First-principles data

Q: What does PBEsol ΔSCF on r²SCAN+rVV10 geometries give for a V atom (in C6H14O3V; bonded to 3 O, and to O of the surface) of the adsorbed product of the step O-H* + VO(OiPr)3 → O-VO(OiPr)2* + iPrOH on hydroxylated α-cristobalite SiO2(101) (single silanols, 4.9 OH/nm²) (coverage 0.61 per nm²) (remark: not checked against measurements; the product may have lower forms; less sure for a transition metal in a compound)?
A: The core-level V 2p3/2 binding-energy shift (relative to V bonded to 4 O in gaseous VO(OiPr)3) is 0.62 eV.